| crystal | symmetry | system | functional | result |
|---|---|---|---|---|
| C10H6Cl2AuI4N2 | P-1 | -3% biaxial strain in the (001) plane, other dimensions held | r2SCAN+rVV10 | density of states within about 0.4 eV of the Fermi level 0.113 states/eV per atom |
| Nb4GaC3 | P6_3/mmc, no. 194 | - | vdW-DF2 | density of states within about 0.4 eV of the Fermi level 0.318 states/eV per atom |
| La6SbBi5 | C2/m, no. 12 | -1.5% [100] uniaxial strain | vdW-DF | density of states within about 0.4 eV of the Fermi level 0.194 states/eV per atom |
| ZnMoN2 | P-3m1, no. 164 | - | r²SCAN | density of states within about 0.4 eV of the Fermi level 0.328 states/eV per atom; energy relative to the P63/mmc order 319.2 meV/atom |
| YMn2SnSi | I4mm, no. 107 | +2% [110] uniaxial strain | r²SCAN | density of states within about 0.4 eV of the Fermi level 0.545 states/eV per atom; largest spin moment on one atom 2.627 μB |
| Ti3MoCo2Si2Ge | Imm2, no. 44 | - | HSE12 | density of states within about 0.4 eV of the Fermi level 0.295 states/eV per atom |
| InGa2S4 | Pm, no. 6 | - | LDA | density of states within about 0.4 eV of the Fermi level 0.167 states/eV per atom |
| Zr2S2SeTe | P2_1/m, no. 11 | - | AM05 | density of states within about 0.4 eV of the Fermi level 0.200 states/eV per atom |